Simulation summary

When Bi1 Hf4 Ni4 Sb3 (Amm2) is calculated with HSE06+D3(BJ), the calculated band gap is 0.00 eV.
We ran GGA-PBEsol on chromium (Im-3m) (+1% biaxial strain in the (001) plane) and found that its calculated band gap is 0.00 eV. In experiments on unstrained Cr (bcc, Im-3m), the band gap is 0 eV (a metal, no gap).